crystal; symmetry; system; experimental value; method; remark; result
ordered In0.5Ga0.5BSb2; Amm2; -; -; WC; -; computed VBM–CBM gap 0.00 eV
Ba1 Li4 P2; R-3m; -; -; PBEsol; -; E_form -0.83 eV atom⁻¹
C6H4ClNO2; P1; at 4 GPa; -; rVV10; -; min. optical phonon freq. at Γ (imag. as negative) 91.75 1/cm
Pd1 Sn1; P6_3/mmc; keeping the AuSn lattice; -; WC; -; "DOS within ~0.2 eV of EF 0.545 states/eV per atom; Fermi-surface average of vF 7.664 10⁵ m/s"
Al3 B1 N2 P2; P-4m2; -; -; r²SCAN-L; -; average volume per atom 12.8 Å^3/atom
S2 Se1 Zn3; R3m; ε_biax = +1.5% in the (0001) plane; -; SevenNet-l3i5+D3(BJ) (machine-learned potential); -; average volume per atom 21.0 Å^3/atom
Hf1 O4 Sn1; P-42_1m; superlattice, 2/2 stacking; -; HSE06; -; computed VBM–CBM gap 4.41 eV
Ir1 Mo1 Ta1 V1; F-43m; -; -; HSE06; without LO-TO splitting; maximum zone-center phonon frequency (no LO-TO splitting) 235 1/cm
Al3 C4 Si2 Zr3; P-3m1; -; -; PET-OMat-S (machine-learned potential); -; "arithmetic mean of the Voigt and Reuss shear moduli 50.37 GPa; polycrystalline Young's modulus (Hill) 135.1 GPa; elastic modulus C11 279.2 GPa; elastic modulus C12 94.48 GPa; elastic modulus C13 73.33 GPa; elastic modulus C33 240.2 GPa"
MgRh2PdB; P4/mmm; -; -; r²SCAN; -; average volume per atom 13.8 Å^3/atom
ordered Mg0.25Hg0.25Zn0.5Se; I-42m; -; -; HSE06; -; computed VBM–CBM gap 1.93 eV
Cd1 Ge1 In2 O6; R-3; -; -; TM; -; computed VBM–CBM gap 0.94 eV
Ba1 Ni1 Pt2; R-3m; -; -; MACE-MPA-0 (machine-learned potential); -; E_form -0.44 eV atom⁻¹
Cd1 Mg1 O6 Zn4; P3m1; -; -; PBEsol; without LO-TO splitting; maximum zone-center phonon frequency (no LO-TO splitting) 597 1/cm
Cs2SnBrCl3I2; Fmm2; +2% biaxial strain in the (100) plane; -; DD-RSH-CAM; -; computed VBM–CBM gap 3.45 eV
LiYPdPb; F-43m; -; -; BEEF-vdW; without LO-TO splitting; maximum zone-center phonon frequency (no LO-TO splitting) 213 1/cm
Ag1 Li1 Na1 Sb1; P6_3mc; ε_biax = +1% in the (0001) plane; -; PET-OMat-S (machine-learned potential); -; "energy relative to the unstrained structure 1.061 meV/atom; half-trace of the in-plane stress tensor (compression negative) 0.737 GPa"
Ti3WAu2; P4/mmm; -; -; PBEsol; -; K0 169 GPa
Al4B2N4AsP; Cm; -; -; PBEsol; -; K0 175 GPa
Al2 Ga2 N3 P1; P3m1; -; -; PBEsol; -; "unit-cell edge length a 3.288 Å; c-axis length 10.96 Å; calculated density 4.311 g cm⁻³; mean nearest-neighbor separation 1.981 Å; shortest bond length from P to its first coordination sphere 2.212 Å; maximum first-shell P–neighbour separation r_max 2.378 Å"
Bi1 Ge2 O10 Sb3; P1; -; -; PBEsol; -; E_form -1.45 eV atom⁻¹
As1 In4 N1 P2; Cm; -; -; PBEsol; -; K0 73 GPa
6H-ZnS; -; at 4.5 gigapascals; ZnS (6H, P63mc) at ambient pressure: a = 3.82, c = 18.71 Å, density = 4.099 g/cm³; r²SCAN; -; "unit-cell edge length a 3.744 Å; c-axis length 18.38 Å; calculated density 4.351 g cm⁻³; mean nearest-neighbor separation 2.294 Å; shortest bond length from S to its first coordination sphere 2.293 Å; maximum first-shell S–neighbour separation r_max 2.298 Å"
Cu2 Mg1 Sr1; R3m; keeping the SrMgZn2 lattice; -; HSEsol; -; computed VBM–CBM gap 0.00 eV